r2SCAN+U+rVV10 run on trigonal indium tin vanadium chloride (InSnVCl6) (space group P312) finished: mean Bader charge (In) = 0.86 e, mean Bader charge (Sn) = 1.38 e, mean Bader charge (V) = 1.76 e, mean Bader charge (Cl) = -0.67 e